Calculations on tetragonal AlInPt6 (space group P4/mmm) with DFT-HSE06 yield a density of states within about 0.2 eV of the Fermi energy of 0.570 states/eV per atom.